According to BLYP, In$_{6}$N$_{3}$PAs$_{2}$ (P31m) (at 8 GPa) has an average DOS within approximately ±0.4 eV of the Fermi level of 0.136 states/eV per atom. At the r2SCAN level, RbNaZnS$_{2}$ (C2/c) shows a lowest q = 0 optical phonon frequency ν$_{opt}$ (minus sign if imaginary) of 39.68 cm^-1, a mean high-frequency relative permittivity of 3.714 and an orientationally averaged refractive index in the long-wavelength limit of 1.927. At the HSE12s level, FeRhCoSi (F-43m) (+1% uniaxial strain along [001]) shows a computed energy band gap of 0.00 eV. According to HSE06, VRuIrPt (Pmmm) (remark: doubtful: it includes the strain energy of another functional's geometry) has a heat of formation of -0.50 eV/atom. At the PBEsol level, VTa$_{2}$NbC$_{4}$ (P4/mmm) shows a volume per atom of 10.5 A^3/atom. At the HSE06 level, TiAgAl5 (P4/mmm) shows an average DOS within approximately ±0.2 eV of the Fermi level of 0.291 states/eV per atom. At the MS0 level, ZrScAg$_{8}$ (P4/m) shows a heat of formation of -0.21 eV/atom. At the PET-OMAD-S (machine-learned potential) level, Mg$_{3}$Zn$_{2}$O$_{5}$ (R-3m) (+1.6% biaxial strain in the (0001) plane) shows an E$_{strained}$ − E$_{unstrained}$ of 5.393 meV atom⁻¹ and a mean biaxial stress (tension positive) of 5.435 GPa. At the HSE06+BSE level, ZnSiN$_{2}$ (R-3m) (+0.5% uniaxial strain along [11-20]) shows a n(589 nm) with excitonic effects of 2.527. In experiments on ZnSiN2 (Pna21), the refractive index is 2.18 (film, at 676.4 nm, in the basal plane, TM guided mode, assumed to be n_y). According to PBEsol, AgAu (P4/nmm) (on the lattice of AgIn) has a ρλ product along [001] of 11.76 10⁻¹⁶ Ω m². According to r2SCAN+D3(BJ), Ac$_{2}$SeSBr$_{2}$ (P-4m2) (+1% biaxial strain in the (001) plane) has an E$_{strained}$ − E$_{unstrained}$ of 2.192 meV atom⁻¹ and a mean biaxial stress (tension positive) of 1.071 GPa. At the optB88-vdW level, BaSb$_{2}$O$_{4}$ (R-3m) (remark: doubtful: the cell is unstable against strain in DFT) shows a second-order elastic constant C$_{11}$ of 82.26 GPa, a second-order elastic constant C$_{12}$ of 87.82 GPa, a second-order elastic constant C$_{13}$ of 28.73 GPa, a second-order elastic constant C$_{33}$ of 62.60 GPa and a second-order elastic constant C$_{44}$ of 12.79 GPa.